Calculated properties

We ran r²SCAN+rVV10//rev-vdW-DF2 on CH₃CH(CH₃)CH₃/Al₃Sc(111) with mixed Al/Sc termination (remark: the same calculation in rev-vdW-DF2 missed its lab check) and found that its ΔE_ads (negative for stable adsorption) is -0.43 eV and its formation energy with CH₄(g) and H₂(g) as reference states is 1.72 eV. We ran RPBE-D3//r²SCAN+rVV10 on CH₄ adsorbed on hydroxylated wurtzite ZnO(0001) with 5.6 bridging OH per nm² (coverage 0.92 per nm², intact) (remark: not checked against measurements; the slab has an unscreened polarization field) and found that its binding energy to the surface (negative if bound) is -0.27 eV. We ran RPA@PBEsol//r²SCAN+rVV10 on aniline adsorbed on hydroxylated anatase TiO2(001), with 4.7 terminal OH per nm² (coverage 0.78 per nm², intact) (remark: not checked against measurements; the real surface's reconstruction is left out) and found that its binding energy to the surface (negative if bound) is -0.99 eV. When MeOH adsorbed on TiN(111), with a full layer of NH in the places of the next N (coverage 1.08 per nm², intact) is calculated with vdW-DF2 (remark: not checked against measurements; an idealized termination), the binding energy to the surface (negative if bound) is -0.31 eV. When Ir(MeCp)(chd) adsorbed on Ir(111) precovered with 3.7 NH per nm² (1.61 nm² cell, chd: 1,3-cyclohexadiene) is calculated with RPBE//rev-vdW-DF2 (remark: the same calculation in rev-vdW-DF2 missed its lab check on clean surfaces; the search may have missed a lower arrangement of the layer), the ΔE_ads (negative for stable adsorption) is 0.36 eV. We ran ωB97M-V//r²SCAN+rVV10 on Cr(CO)₆ adsorbed on Si(111)-(1×1)-H with monolayer H termination of the top Si atoms (coverage 0.87 per nm², intact) (remark: not checked against measurements) and found that its binding energy to the surface (negative if bound) is -0.34 eV. We ran rev-vdW-DF2//r²SCAN+rVV10 on benzaldehyde adsorbed on amorphous SiO2 with 2.1 OSiMe3 and 2.1 OH per nm² (coverage 0.69 per nm², intact) (remark: not checked against measurements; one small patch, and a learned potential made the glass; the surface is metastable, as it has a lower form; at best metastable, as a reacted form is lower in r2SCAN+rVV10) and found that its binding energy to the surface (negative if bound) is -0.63 eV. When Ti(NMe2)4 adsorbed on bare cubic TaN(100), distorted (coverage 0.65 per nm², intact) is calculated with vdW-DF2 (remark: the same calculation in r2SCAN+rVV10 missed its lab check; partly dissociated, with a bond stretched by over 18%; the thin slab distorts; the surface is metastable, as it has a lower form), the binding energy to the surface (negative if bound) is -2.68 eV. When Al(C2H5)F2 adsorbed on Al/Ni-terminated NiAl(110) is calculated with optB88-vdW//rev-vdW-DF2 (remark: the same calculation in rev-vdW-DF2 missed its lab check), the ΔE_ads (negative for stable adsorption) is -1.90 eV and the formation energy referenced to solid Al and gas-phase CH₄, HF and H₂ is -3.45 eV. We ran r²SCAN+rVV10//rev-vdW-DF2 on MeCpH adsorbed on Rh(111) (MeCpH: 1-methylcyclopentadiene) (remark: the same calculation in rev-vdW-DF2 missed its lab check; the slab's lower magnetic state isn't used) and found that its ΔE_ads (negative for stable adsorption) is -2.77 eV and its formation energy with CH₄(g) and H₂(g) as reference states is 4.54 eV. We ran rev-vdW-DF2//r²SCAN+rVV10 on NF₃(ads) on Si₀.₅Ge₀.₅(100)-(2×1)-Cl, with two Cl per dimer, one on each atom (coverage 0.82 per nm², intact) (remark: not checked against measurements; one random arrangement of the alloy; at best metastable, as a reacted form is lower in r2SCAN+rVV10) and found that its binding energy to the surface (negative if bound) is -0.12 eV. When HfBr₄ on β-Si₃N₄(0001) (6.0 F/nm², 6.0 NH/nm²) (coverage 0.67 per nm², intact) is calculated with HSE06-D3//r²SCAN+rVV10 (remark: not checked against measurements), the binding energy to the surface (negative if bound) is -0.81 eV. When HfCp2Me2 adsorbed on amorphous HfO2 with 6.7 OH per nm² (coverage 0.84 per nm², intact) is calculated with ωB97M-V//r²SCAN+rVV10 (remark: not checked against measurements; one small patch, and a learned potential made the glass), the binding energy to the surface (negative if bound) is -1.31 eV. When Y(EtCp)3 adsorbed on hydroxylated α-Al2O3(0001), with 15.3 bridging OH per nm² (coverage 0.73 per nm², intact) is calculated with r²SCAN+rVV10 (remark: not checked against measurements), the binding energy to the surface (negative if bound) is -1.11 eV. When MoOBr on Si-terminated Mo₃Si(110) is calculated with RPBE//rev-vdW-DF2 (remark: the same calculation in rev-vdW-DF2 missed its lab check), the ΔE_ads (negative for stable adsorption) is -3.97 eV and the formation energy referenced to solid Mo and gas-phase HBr, H₂O and H₂ is -1.30 eV. We ran rev-vdW-DF2 on HfCp(NMe2)3 adsorbed on bare Mo(110) (coverage 0.89 per nm², intact) (remark: the same calculation in r2SCAN+rVV10 missed its lab check) and found that its binding energy to the surface (negative if bound) is -2.90 eV. When SiF₄ adsorbed on the clean Si-Co-Si-terminated CoSi₂(111) surface (coverage 0.91 per nm², intact) is calculated with rev-vdW-DF2 (remark: not checked against measurements; at best metastable, as a reacted form is lower in r2SCAN+rVV10), the binding energy to the surface (negative if bound) is -0.20 eV. We ran rev-vdW-DF2 on Al(N(CH₃)₂)(CH₃)₂ adspecies on the Al-terminated (110) surface of Al₃Ta (remark: this method missed its lab check; some starts fell apart, so it may be short-lived) and found that its ΔE_ads (negative for stable adsorption) is -1.96 eV and its formation energy referenced to solid Al and gas-phase CH₄, NH₃ and H₂ is 0.88 eV. When HBr adsorbate on a clean RuAl(110) substrate (coverage 1.00 per nm², intact) is calculated with vdW-DF2 (remark: the same calculation in r2SCAN+rVV10 missed its lab check; at best metastable, as a reacted form is lower in r2SCAN+rVV10), the binding energy to the surface (negative if bound) is -0.30 eV. We ran r²SCAN+rVV10 on H-adsorbed freestanding monolayer WSe₂ (coverage 0.66 per nm²) (remark: not checked against measurements) and found that its binding energy to the surface (negative if bound) is -0.93 eV and its E_ad referenced to 0.5 H₂ is 1.40 eV. We ran vdW-DF2 on ZrCp(NMe2)3 adsorbed on bare Cu(111) (coverage 0.67 per nm², intact) (remark: the same calculation in r2SCAN+rVV10 missed its lab check) and found that its binding energy to the surface (negative if bound) is -0.72 eV. When adsorbed O₃ on a bare β-Mo₂N (001) surface (coverage 0.69 per nm², intact) is calculated with rev-vdW-DF2 (remark: the same calculation in r2SCAN+rVV10 missed its lab check; the surface is metastable, as it has a lower form; at best metastable, as a reacted form is lower in r2SCAN+rVV10), the binding energy to the surface (negative if bound) is -4.84 eV. We ran r²SCAN+rVV10//rev-vdW-DF2 on Al(C2H5)F2 adsorbed on Al-terminated Al3Ti(110) (remark: the same calculation in rev-vdW-DF2 missed its lab check) and found that its ΔE_ads (negative for stable adsorption) is -2.18 eV and its formation energy referenced to solid Al and gas-phase CH₄, HF and H₂ is -3.30 eV. When EtSH adsorbed on amorphous InGaZnO4 with 6.9 OH per nm² (coverage 0.86 per nm², intact) is calculated with ωB97M-V//r²SCAN+rVV10 (remark: not checked against measurements; one small patch, and a learned potential made the glass; the surface is metastable, as it has a lower form), the binding energy to the surface (negative if bound) is -0.75 eV.